DFT results

- amorphous HfO2 with 6.7 OH per nm², carrying the product of Ru(tmm)(CO)3 → Ru(tmm)(CO)2* + CO, reaction Ru(tmm)(CO)2* + H2 → RuH(CO)2(tmm·H)* (and then RuC6H8O2 leaves to the gas), 1.19 nm² cell: HSE06-D3(BJ)//r2SCAN+rVV10 (remark: not checked against measurements; one patch of a glass that a learned potential made) activation barrier from the adsorbed state 0.76 eV, transition-state energy relative to the separated reactants 0.59 eV, reaction energy to the adsorbed products relative to the separated reactants (annealed surface) -0.86 eV, reaction energy from the separated reactants to the separated products, with the surface annealed 0.09 eV, gaseous product desorption energy 0.95 eV
- bare Ru(0001), reaction [C5H14NSi]* + Ru(EtCp)2 → EtCp* + [C5H14NSi]Ru(EtCp)* (Ru(EtCp)2 = bis(ethylcyclopentadienyl)ruthenium) at a full inhibitor layer of (dimethylamino)trimethylsilane (bound by SiMe3(NMe2) → SiC5H14N* + ½ H2; 1.9 per nm²), 1.57 nm² cell, gas at 10 Pa: transition-state theory on r2SCAN+rVV10 (remark: not checked against measurements; from a constrained structure, not a true saddle; the final products' energy is unknown; with estimated vibrations) log10 of the net rate per site in s⁻¹ at 150 °C, ignoring competing reactions -51.2, log10 of the net rate per site in s⁻¹ at 250 °C, ignoring competing reactions -41.7, log10 of the net rate per site in s⁻¹ at 350 °C, ignoring competing reactions -35.2
- bare W(110), reaction Mo(cht)(CO)3 → C10H7MoO3* + H* (by C-H scission; Mo(cht)(CO)3 = tricarbonyl(cycloheptatriene)molybdenum) at a full inhibitor layer of ethanol (bound by EtOH → C2H5O* + ½ H2; 6.7 per nm²), 1.48 nm² cell: r2SCAN+rVV10 (remark: an unconfirmed saddle; the inhibitors move aside, over an unknown barrier) TS bond length of the reacting C–H pair 1.65 Å, TS bond length of the reacting H–W pair 2.24 Å, TS bond length of the reacting C–W pair 3.77 Å
- Si(100)-(2×1), with one H on each dimer atom, carrying the product of Si-H* + MoO2Cl2 → Si-MoO2Cl* + HCl (with one of its O inserted into a bond of the surface), reaction MoOCl(μ-O)* + H2 → MoHCl(OH)(μ-O)*, 1.18 nm² cell: optB88-vdW//r2SCAN+rVV10 (remark: not checked against measurements; a structure isn't fully relaxed; the path runs on past a lower product; the path was followed in a higher electronic state; the precursor's own reaction is doubtful) ΔE_rxn (separated reactants → adsorbed products) 0.07 eV
- amorphous WO3 with 4.1 OH/nm² (native-oxide model for W) after O-H* + MoO2Br2 → O-MoO2Br* + HBr, reaction MoO2Br* + H2 → MoHO2* + HBr, 1.46 nm² supercell: rev-vdW-DF2//r2SCAN+rVV10 (remark: not checked against measurements; one patch of a glass that a learned potential made) activation barrier from the adsorbed state 1.09 eV, transition-state energy relative to the separated reactants 0.98 eV, ΔE_rxn (separated reactants → adsorbed products) 0.91 eV, ΔE_rxn (separated reactants → separated products) 1.23 eV, gaseous product desorption energy 0.33 eV
- amorphous SiO2 with 4.1 OH per nm², bis(N,N'-diisopropylacetamidinato)cobalt adsorbed, 1.45 nm² cell: transition-state theory on r2SCAN+rVV10 (remark: not checked against measurements; one patch of a glass that a learned potential made; the slab has a lower form) Arrhenius E_des for intact molecular desorption at 250 °C 1.41 eV, log10(A_des / s⁻¹) for molecular desorption at 250 °C 21.1, log10 k_des (k_des in s⁻¹) for desorption of the intact molecule at 150 °C 4.3, log10 k_des (k_des in s⁻¹) for desorption of the intact molecule at 250 °C 7.5, log10 k_des (k_des in s⁻¹) for desorption of the intact molecule at 350 °C 9.7, log10 k_des (k_des in s⁻¹) for desorption of the intact molecule at 450 °C 11.2
- clean (100) surface of TiN, reaction Ru(chd)(CO)3 → Ru(chd)(CO)2* + CO* (Ru(chd)(CO)3 = tricarbonyl(1,3-cyclohexadiene)ruthenium) at a full inhibitor layer of ethanol (bound by EtOH → C2H5O* + ½ H2; 6.7 per nm²), less one molecule per cell,, 1.78 nm² supercell: r2SCAN+rVV10 (remark: not checked against measurements; an unconfirmed saddle) transition-state energy relative to the separated reactants 0.88 eV, activation barrier from the adsorbed state 1.60 eV, ETS(inhibited) − ETS(uninhibited), each at its best site 1.81 eV
- hydroxylated monoclinic ZrO2(-111), with 4.5 bridging OH per nm², carrying the product of Ru(chd)(CO)3 → Ru(chd)(CO)2* + CO, H2 adsorbed, 1.33 nm² supercell: rev-vdW-DF2//r2SCAN+rVV10 (remark: not checked against measurements) molecular adsorption energy (negative if bound) -0.10 eV
- amorphous Al2O3 (7.2 OH·nm⁻²) following chemisorption of Ru(chd)(CO)3 as Ru(chd)(CO)2* + CO, H2 adsorbed, 1.11 nm² supercell: r2SCAN+rVV10 (remark: not checked against measurements; one patch of a glass that a learned potential made; the slab has a lower form) molecular adsorption energy (negative if bound) -0.11 eV
- bare cubic TaN(100), distorted, reaction Hf(NMe2)4 → Hf(NMe2)3* + NMe2* (Hf(NMe2)4 = tetrakis(dimethylamido)hafnium) at a full inhibitor layer of ethanol (bound by EtOH → C2H5O* + ½ H2; 7.8 per nm²), 1.54 nm² cell, gas at 10 Pa: transition-state theory on optB88-vdW//r2SCAN+rVV10 (remark: not checked against measurements; a structure isn't fully relaxed; from a constrained structure, not a true saddle; its electronic state is in doubt; the ideal slab's distortion is peculiar to this cell; the inhibitors move aside, over an unknown barrier; with estimated vibrations) log k (base 10, k in s⁻¹) for the surface reaction from the adsorbed state at 250 °C -37.7
- 2×1 reconstruction of the Si0.5Ge0.5 (100) surface terminated with one hydrogen per dimerized atom, reaction Ge-H* + MoO2Cl2 → Ge-Cl* + MoHO2Cl, 1.22 nm² supercell: r2SCAN+rVV10 (remark: one random arrangement of the alloy) dTS(Ge–Cl) of the bond formed in the reaction 2.56 Å, dTS(Mo–H) of the bond formed in the reaction 1.79 Å, dTS(Ge–H) of the bond cleaved in the reaction 1.97 Å, dTS(Mo–Cl) of the bond cleaved in the reaction 2.49 Å, minimum possible magnitude of the transition state's imaginary frequency 91 cm-1, ZPE correction to the transition-state energy, relative to the separated reactants 0.00 eV
- clean (111) surface of copper, reaction [C2H2N3]* + Ru(tmm)(CO)3 → [C2H2N3]Ru(tmm)(CO)2* + CO (Ru(tmm)(CO)3 = tricarbonyl(trimethylenemethane)ruthenium) at a full inhibitor layer of 1,2,4-triazole (bound by triazole → C2H2N3* + ½ H2; 5.4 per nm²), 1.48 nm² supercell: optB88-vdW//r2SCAN+rVV10 (remark: not checked against measurements; an unconfirmed saddle) transition-state energy relative to the separated reactants 0.58 eV, activation barrier from the adsorbed state 1.15 eV